DFT results

r2SCAN shifted to the HSE06 gap gives La3BeInS7 in P63 a refractive index at 589 nm (across c) of 2.69 and a refractive index at 589 nm (along c) of 2.67.
HSE06 gives monoclinic Li$_{2}$TlRhF$_{6}$ in C2/c a calculated least direct gap of 4.31 eV, a calculated band gap with spin-orbit coupling of 4.13 eV and a calculated least direct gap with spin-orbit coupling of 4.24 eV.
r2SCAN predicts that monoclinic LaCu$_{2}$As$_{2}$O$_{4}$Te$_{2}$ in C2/m has a density of 5.71 g/cm³.
r2SCAN predicts that trigonal Rb$_{3}$Ge$_{2}$TaO$_{8}$ in P-3m1 has a mean Bader charge (Rb) of 0.87 e, a mean Bader charge (Ge) of 2.45 e, a mean Bader charge (Ta) of 3.11 e and a mean Bader charge (O) of -1.33 e.
r2SCAN+rVV10 shifted to the HSE06 gap gives orthorhombic RbZnScSe$_{3}$ in Cmcm a calculated onset above band gap of 0.10 eV, an onset of direct absorption at 10 per μm of 3.17 eV, a direct absorption at 589 nm of 0.00 per μm and an efficiency of an ideal solar cell 0.5 μm thick by direct absorption of 8.7 %.
r2SCAN gives orthorhombic Cu$_{3}$Ag in Pmma an elastic constant (C44) of 63.4 GPa, an elastic constant (C55) of 67.3 GPa and an elastic constant (C66) of 71.6 GPa.
r2SCAN+rVV10 predicts that orthorhombic Tl$_{3}$PS$_{4}$ in Pnma has a bulk over shear modulus of 4.07, a longitudinal sound speed of 2.26 km/s, a transverse sound speed of 0.97 km/s, a mean sound speed of 1.10 km/s, a Debye temperature of 110 K and a minimum lattice thermal conductivity of 0.26 W/(m K).
r2SCAN predicts that rhombohedral Sc$_{2}$Pt$_{3}$Al in R-3m has an electrons per atom (filled shells, Sc 3d) of 1.8, a band centre from the Fermi level (filled shells, Sc 3d) of -2.54 eV, an electrons per atom (filled shells, Pt 5d) of 9.0, a band centre from the Fermi level (filled shells, Pt 5d) of -4.12 eV, an electrons per atom (filled shells, Al 3p) of 2.4 and a band centre from the Fermi level (filled shells, Al 3p) of -4.01 eV.
r2SCAN predicts that orthorhombic LaMg$_{2}$Al$_{10}$ in Fmmm has a formation energy of -0.08 eV/atom.
r2SCAN+rVV10 gives orthorhombic CsBiHg$_{2}$S$_{4}$ in I222 an electron mass (along a) of 0.30 m_e, an electron mass (along b) of 0.54 m_e and an electron mass (along c) of 1.5 m_e.
r2SCAN+U gives monoclinic CoP$_{2}$O$_{6}$ in C2/c a distance to the next valence band of its spin of 0.06 eV and a distance to the valence top of the other spin of 0.03 eV.
r2SCAN predicts that tetragonal Ca$_{2}$AuIn$_{8}$ in P4/mmm has an interband ε2 (3 eV) of 8.5 and an interband ε2 (5 eV) of 3.4.
r2SCAN predicts that orthorhombic Pt$_{5}$Zn in Cmmm has a states at Fermi level with spin-orbit coupling of 0.82 per eV per atom and a cohesive energy with spin-orbit coupling of 4.78 eV/atom.
r2SCAN gives Zr5GaSb2 in I4/mcm an interband ε2 (3 eV) of 11 and an interband ε2 (5 eV) of 9.4.
r2SCAN gives rhombohedral MgO in R-3m an energy above hull of 66 meV/atom, a cohesive energy of 5.18 eV/atom and a density of 3.57 g/cm³. In experiments on MgO (Fm-3m), the cohesive energy is 1000 kJ/mol, or 5.182 eV per atom. In experiments on MgO (periclase, Fm-3m), the density is 3.6 g/cm³ (specific gravity).
r2SCAN+U+rVV10 gives FeC6O4Cl2·3H2O in C2/c an effective density of valence states at 300 K of 5.1e+20 per cm³, a distance to the next valence band of its spin of 0.00 eV and a distance to the valence top of the other spin of 0.61 eV.
r2SCAN predicts that orthorhombic Mg$_{2}$CuAu$_{3}$ in Cmmm has an interband ε2 (0.5 eV) of 61, an interband ε2 (0.75 eV) of 30, an interband ε2 (1 eV) of 22, an interband ε2 (1.25 eV) of 20, an interband ε2 (1.5 eV) of 20 and an interband ε2 (2 eV) of 13.
r2SCAN gives orthorhombic La$_{2}$Cu$_{3}$Al$_{5}$ in Ibam a bulk modulus of 87 GPa.
r2SCAN gives hexagonal CrRu$_{3}$ in P6$_{3}$/mmc an absorption of a small sphere in water (400 to 700 nm) of 5.5 μm²/μm³ and an absorption of a small sphere in water (700 to 1350 nm) of 3.0 μm²/μm³.
r2SCAN predicts that rhombohedral Y$_{3}$MgZn$_{8}$ in R3m has a mean Bader basin volume (Y) of 16.8 Å³, a mean Bader basin volume (Mg) of 7.5 Å³ and a mean Bader basin volume (Zn) of 20.2 Å³.
r2SCAN predicts that orthorhombic NbNi$_{2}$B$_{2}$ in Cmc2$_{1}$ has a reflectance (450 nm) of 49 %, a reflectance (550 nm) of 53 %, a reflectance (633 nm) of 55 % and a reflectance (650 nm) of 55 %.
r2SCAN+U gives orthorhombic K$_{2}$Co$_{2}$(SO$_{4}$)$_{3}$ a formation energy of -1.77 eV/atom.
r2SCAN gives trigonal Tl$_{2}$Pb$_{7}$ in P-31m an electrons per atom (filled shells, Tl 6s) of 1.7, a band centre from the Fermi level (filled shells, Tl 6s) of -5.65 eV, an electrons per atom (filled shells, Tl 6p) of 1.5, a band centre from the Fermi level (filled shells, Tl 6p) of -3.63 eV, an electrons per atom (filled shells, Pb 6s) of 1.8 and a band centre from the Fermi level (filled shells, Pb 6s) of -8.20 eV.
r2SCAN predicts that trigonal Ba$_{2}$Rh$_{4}$InSn in P-3m1 has a calculated band gap of 0.00 eV.